DFT results

Calculations on an O atom (bonded to 1 In, 1 Ga and 1 Zn at 1.81 to 2.09 Å) in amorphous In-Ga-Zn oxide (In:Ga:Zn = 4:2:3) (defect-free, quenched sample 3) with r²SCAN (remark: such values missed their lab check; a learned potential made the glass; the sign means little, as η is near 1) yield a quadrupole coupling C_Q of ¹⁷O of 4.99 MHz and a field-gradient asymmetry η of 0.95.